indium gallium oxide (amorphous, 2 In per 1 Ga), Ga atom (bonded to 5 O; to 6 O without the defect; 2.13 Å from the defect) at an O vacancy (charge +2; the missing O was bonded to 1 In and 2 Ga; nearest metals Ga at 2.1 Å, In at 2.4 Å, Ga at 2.6 Å, In at 3.3 Å and In at 3.3 Å); LAK on r2SCAN geometries (remark: such values missed their lab check; a learned potential made the glass); quadrupole coupling C_Q of ⁷¹Ga -17.1 MHz
amorphous Si3N4 with 4.3 NH2 and 4.3 NH per nm², reaction Mo(NMe2)4 → MoC8H24N4* (in which the surface's N-Si bond parts; Mo(NMe2)4 = tetrakis(dimethylamido)molybdenum), 1.16 nm² cell, gas at 10 Pa; transition-state theory on optB88-vdW//r2SCAN+rVV10 (remark: r2SCAN+rVV10 missed its lab check on sticking probabilities; a structure isn't fully relaxed; its edge-sharing tetrahedra may be unusually reactive; one patch of a glass that a learned potential made; other bonds change too; the adsorbed and transition states count from slightly different forms of the surface; the slab has a lower form; with estimated vibrations); log10 of the net rate per site in s⁻¹, ignoring competing reactions (150 °C) -9.3; log10 of the net rate per site in s⁻¹, ignoring competing reactions (250 °C) -8.0; log10 of the net rate per site in s⁻¹, ignoring competing reactions (350 °C) -7.2; log10 of the net rate per site in s⁻¹, ignoring competing reactions (450 °C) -6.6
reaction Ru(CH2CHCHCH2)(PhEt)* → Ru(CH2CHCHCH)(PhEt)* + H* on Ru(0001), PhEt: ethylbenzene; harmonic transition-state theory on r2SCAN+rVV10//rev-vdW-DF2 (remark: the same calculation in rev-vdW-DF2 missed its lab check on barriers); log10 of the forward rate constant in s⁻¹ (200 °C) 10.1; log10 of the forward rate constant in s⁻¹ (300 °C) 10.5; log10 of the forward rate constant in s⁻¹ (400 °C) 10.8; log10 of the backward rate constant in s⁻¹ (300 °C, per site at unit coverages) 2.1; log10 of the reaction probability per collision from the gas (300 °C) 0.0
bare TiN(100) versus amorphous Al2O3 with 7.2 OH per nm², initial uptake of bis(ethylbenzene)molybdenum after the inhibitor pyridine (100 Pa; a layer with a one-molecule gap in each cell wherever it stays), precursor at 10 Pa; transition-state theory on r2SCAN+rVV10 (no better than guessing on published processes) (remark: this method missed its lab check on sticking probabilities; first steps on ideal surfaces, not a film's selectivity; one patch of a glass that a learned potential made; the limits are for a further step that takes 1 s or no time; the slab has a lower form; this approach missed its lab check on selectivity; uptake on Al2O3 may be too low; uptake on TiN(100) is rough); lower limit of log10 of the uptake rate on TiN(100) over that on Al2O3 (250 °C) -10.3; lower limit of log10 of the uptake rate on TiN(100) over that on Al2O3 (350 °C) -8.5; upper limit of log10 of the uptake rate on TiN(100) over that on Al2O3 (250 °C) -7.5; upper limit of log10 of the uptake rate on TiN(100) over that on Al2O3 (350 °C) -4.0